DFT results

When a Ga atom (bonded to 5 O; 3.73 Å from the defect) at an O vacancy (charge 0; the missing O was bonded to 1 Ga and 3 Zn; nearest metals Zn at 1.7 Å, Ga at 1.8 Å, Zn at 2.2 Å, Zn at 3.3 Å and Zn at 3.5 Å) in InGaZnO4 in a low-density amorphous state at 5.53 g/cm³ is calculated with r2SCAN (remark: such values missed their lab check; a learned potential made the glass), the ⁷¹Ga quadrupole coupling C_Q (eQV_zz/h) is -10.6 MHz and the quadrupole asymmetry parameter η is 0.49. When Cu3Al [Pmmn] (0.2 at.% Al excess, a < b) is calculated with RPBE + transition-state theory with r²SCAN vibrations (remark: the same calculation in r2SCAN missed its lab check on diffusion in compounds; leaves out a mechanism that could be faster; a lower path may exist), the activation energy for net-transport (non-tracer) diffusion of Cu along the c axis at 300 °C is 1.55 eV, the lg D of Cu parallel to c at 100 °C, mass-transport diffusivity rather than tracer diffusivity, D in cm² s⁻¹ is -22.7, the lg D of Cu parallel to c at 300 °C, mass-transport diffusivity rather than tracer diffusivity, D in cm² s⁻¹ is -15.5 and the lg D of Cu parallel to c at 400 °C, mass-transport diffusivity rather than tracer diffusivity, D in cm² s⁻¹ is -13.4. When the reaction Ru(tmm)(CO)3 → Ru(tmm)(CO)2* + CO (Ru(tmm)(CO)3 = tricarbonyl(trimethylenemethane)ruthenium) at a full inhibitor layer of butylphosphonic acid (bound by BuPO3H2 + OH* → PC4H10O3* + H2O; 3.4 per nm²) on a-SiO2 slab with 4.1 surface OH per nm² (1.45 nm² supercell) is calculated with rev-vdW-DF2//r²SCAN+rVV10 (remark: not checked against measurements; from a constrained structure, not a true saddle; one patch of a glass that a learned potential made; the slab has a lower form), the apparent barrier (transition state vs. separated reactants) is 3.37 eV, the activation barrier from the adsorbed state is 4.03 eV and the ETS(inhibited) − ETS(uninhibited), each at its best site is 2.29 eV. When the nitrogen-tantalum pair (N_O–Ta_Hf) in hafnium zirconate [Pc] (polar orthorhombic phase, Hf and Zr in alternate (001) planes, charge 0, at a 4-fold site of O, C1 symmetry, local vibrational mode: the only one) is calculated with PBEsol at r²SCAN's lattice (remark: its lab check passed, but had no case like this; may lie within the host's longitudinal optical band), the vibrational frequency in the harmonic approximation is 774 cm^-1. When the etch step (*GeF)(*Si)2SiF + HF(g) → (*Si)2SiF2 + *GeHF (HF breaking the Si-Ge dimer bond) on (2×1) Si0.5Ge0.5(100) with one fluorine atom chemisorbed on each atom of the surface dimers (Si site with initial bond lengths Si–F 1.60 Å, Si–Si 2.35 and 2.36 Å, Si–Ge 2.47 Å, cleavage of the 2.47 Å bond, 1.22 nm² surface cell) is calculated with HSE06-D3(BJ)//r²SCAN+rVV10 with a ωB97M-V cluster correction (remark: not checked against measurements; one random arrangement of the alloy), the binding energy of the reactant to the surface (negative if bound) is -0.41 eV and the ΔE_rxn from isolated reactants to product is -1.75 eV. We ran r²SCAN+rVV10 on the reaction BH3(g) + H* → BH2* + H2(g) (exchange with a surface group; the two bonds swap partners) at a surface Si atom on hydrogen-terminated Si(001)-2×1 surface with one carbon atom just beneath the reaction site (2.36 nm² surface cell) (remark: not checked against measurements) and found that its ΔE_rxn from the separated reactants to the separated products is -0.27 eV, its ΔE_rxn from the separated reactants to the adsorbed products, prior to desorption is -0.27 eV and its energy cost of desorbing the gaseous product from the surface is 0.00 eV. When the wet-etch reaction in which aqueous OH⁻ breaks the Ge-Ge bond of germanium modeled as a GeH(GeH3)2-GeH3 cluster (3 additional explicit water molecules, 1 M etchant, direct pathway without adduct formation) is calculated with ωB97M-V/SMD//B3LYP-D4 (remark: this method missed its lab check), the E_elec(RC) rel. to isolated reactants is -25.7 kJ/mol, the ΔEel(INT, bond cleaved, new group on the central atom) vs. separated reactants is 26.1 kJ/mol, the Eel(TS2, H transfer) − Eel(separated reactants) is 66.4 kJ/mol and the electronic energy of the product complex relative to the isolated reactants is -5.1 kJ/mol. When a periodically ordered alloy containing 1 P_As per 4 As lattice sites in gallium monoarsenide [F-43m] (Ga4As3P (P-43m), uncharged cell, pure shear stress on (111) along [11-2], other stresses zero) is calculated with r2SCAN, the relative change in shear-plane spacing at 42% shear strain is -1.5 %, the relative change in shear-plane spacing at 45.5% shear strain is -1.8 % and the relative change in shear-plane spacing at 49% shear strain is -2.1 %. We ran HSE06-D3(BJ)//r²SCAN+rVV10 on the reaction O-[C4H12NSi]* + MoCp2H2 → O-MoH(C5H5)2* + [C4H12NSi]H (MoCp2H2 = bis(cyclopentadienyl)dihydridomolybdenum) at a full inhibitor layer of bis(dimethylamino)dimethylsilane (bound by SiMe2(NMe2)2 + H* → SiC4H12N* + C2H7N; 1.8 per nm²), less one molecule per cell, on a-Al2O3 slab with 7.2 surface OH per nm² (1.11 nm² supercell) (remark: not checked against measurements; from a constrained structure, not a true saddle; one patch of a glass that a learned potential made; the slab has a lower form) and found that its apparent barrier (transition state vs. separated reactants) is 2.19 eV and its activation barrier from the adsorbed state is 3.43 eV. We ran HSE06 on r²SCAN+rVV10 geometries on polar orthorhombic ZrO2 (space group 29) with cation-site Ca at 3.12% and compensating O vacancies on 1.56% of the O sublattice (on a (111) polar-phase template at -3% epitaxial strain, in its own energetically favored orientation, one Zr31CaO63 quasirandom configuration) (remark: not checked against measurements) and found that its calculated bandgap energy (counting any defect levels) is 5.10 eV. We ran r²SCAN-D4//ωB97X-D3(BJ) on the gas-phase dissociative electron attachment e⁻ + SeCl(NEtMe) → Se(NEtMe) + Cl⁻ (remark: not checked against measurements) and found that its thermodynamic threshold (T = 0 K) is -0.99 eV. When monoclinic P21/c HfO2 with 6.25% cation-site In doping and 1.56% of O sites vacant for charge compensation (on a (111) polar-phase template at +2% epitaxial strain, in its own energetically favored orientation, one Hf30In2O63 quasirandom configuration) is calculated with PBEsol (remark: not checked against measurements), the short lattice constant of the pseudocubic cell is 4.940 Å, the pseudocubic lattice parameter bpc, with apc ≤ bpc ≤ cpc is 5.111 Å and the long-axis lattice parameter of the pseudocubic cell is 5.301 Å. We ran ωB97M-V/SMD//B3LYP-D4 with no outer waters on aqueous [Ta(HPO4)(OH)4(H2O)]⁻ (octahedral, singlet, ligand bound by 1 phosphoryl O, protonated at phosphoryl O; ligand, in any protonation state: phosphate) and found that its E_HOMO is -10.047 eV, its LUMO level (possibly a diffuse orbital) is 0.748 eV, its ΔE_solv (continuum model) is -365.2 kJ/mol and its dipole moment about the center of mass is 18.66 D. When the reaction GaCH3(g) → GaCH3* (adsorption of a growth species) on AlN(0001)-(2×2)-Al_ad, clean surface (1.00 nm² surface cell) is calculated with HSE06-D3(BJ)//r²SCAN+rVV10 (remark: not checked against measurements; includes a rearrangement of the surface), the Ead (< 0 for a bound adsorbate) is -3.02 eV. When the gas-phase reaction Ir(acac)(cod) + H2 → IrH(cod) + Hacac (acac: acetylacetonato, cod: 1,5-cyclooctadiene) is calculated with CCSD(T)//ωB97M-V (remark: not checked against measurements; the saddle lies below the separated products; oxidative addition wasn't searched), the ΔH‡ (298 K), one step, relative to separated reactants is 122.3 kJ/mol. We ran transition-state theory on rev-vdW-DF2//r²SCAN+rVV10 on H2 adsorbed on TiN(111), with a full layer of O in the places of the next N, and H on one O in three, carrying the product of Mo(CO)6 → Mo(CO)5* + CO (0.93 nm² supercell) (remark: not checked against measurements; the precursor's own reaction is doubtful) and found that its decadic logarithm of the molecular desorption rate constant in s⁻¹ at 350 °C is 13.1 and its decadic logarithm of the molecular desorption rate constant in s⁻¹ at 450 °C is 13.1. When a substitutional zinc impurity at the gallium site in 3C-gallium monophosphide (ground-state structure at each charge state q) is calculated with HSE06 (remark: not checked against measurements), the charge-state -1 relaxation volume, Fermi level pinned to the valence band edge is -0.5 Å3, the charge-state -1 relaxation volume, Fermi level pinned to the conduction band edge is 2.7 Å3, the gradient of formation energy against tensile biaxial strain, (001) plane, charge -1, p-type limit (EF at VBM) is 3 meV/% and the dE_f/dε (uniaxial stress ∥ [110], tensile ε > 0, q = -1, EF = E_VBM) is 1 meV/%. We ran r²SCAN+rVV10 on β-Ga2O3(010) prehydroxylated to 5.8 terminal and 5.8 bridging OH per nm² and then modified by exchanging 5.8 OH per nm² for Br (1.37 nm² surface cell) and found that its shift of the vacuum level from the unmodified surface, relative to the potential deep in the slab is 1.15 eV. We ran TASK on interstitial H near the interface of h-BN on monolayer MoS2 (3.6 Å into the h-BN from interface 2, bonded to 1 N at charge +1, bonded to 2 B at charge -1) (remark: one site in one model; a metastable level in HSE06; not converged with the cell's size; the same calculation in HSE06 missed its lab check) and found that its E(0/-1) − Ev, 1L-MoS2 is 1.51 eV. When the vacancy-vacancy pair (Va_O–Va_O) in monoclinic zirconium oxide (charge -1, spin 1/2, on the O site with 4 Zr at a mean 2.21 Å and the O site with 4 Zr at a mean 2.21 Å, about Ci symmetry, nucleus: Zr with 6 O at 2.05 to 2.26 Å, 3.46 Å from the atom with the most spin, mean of 2 alike) is calculated with DD-PBE0 on HSE06 geometries, the spin-up minus spin-down electron count in the atom's Voronoi cell is 0.022 electrons. When the electron-impact fragmentation of Fe(CO)3(PH3) gas into the anion Fe(CO)2(PH3)⁻ and the cation CO⁺ is calculated with B2GP-PLYP-D3(BJ)//ωB97X-D3(BJ) (remark: not checked against measurements; the double hybrid and the other functionals disagree; a ground state's spin is unsure; spin-contaminated; an electronic state is unsure), the thermodynamic threshold (T = 0 K) is 15.54 eV. We ran r²SCAN+rVV10 on rescaled rev-vdW-DF2 geometries on Al/Sc-terminated Al3Sc(111) with one Sc atom 0.2 Å below the surface replaced by C (off-site relaxation of C) (remark: the same calculation in rev-vdW-DF2 missed its lab check on pure metals; metastable, as a structure with a displaced host atom lies lower) and found that its ΔE for host + CH4(g) → host with C in place of one Sc + 2 H2(g) + Sc(s) is 4.44 eV and its impurity segregation energy, E(this site) − E(same site type 4.9 Å deep) is -0.49 eV. We ran r²SCAN with semicore states on an O atom (bonded to 4 In at 2.02 to 2.39 Å) in amorphous mixed oxide of indium, gallium and zinc in the atomic proportions 3:1:2 (defect-free, melt-quenched sample 3) (remark: such values missed their lab check; a learned potential made the glass) and found that its NQCC C_Q for ¹⁷O is 1.94 MHz. When the reaction of the F⁻ anion with Si(OH)3–OSiH3 (model compound for SiO2) that cleaves the Si–O linkage in water (2 additional explicit water molecules, 1 M etchant, associative mechanism) is calculated with ωB97M-V/SMD//B3LYP-D4 (remark: this method missed its lab check; the change with temperature is unreliable), the Gibbs energy of activation at 80 °C taken as the largest increase from the reactants or any preceding minimum is 51.6 kJ/mol and the log10 of the Eyring rate constant per bond (s⁻¹) at 80 °C and 1 M etchant is 5.2.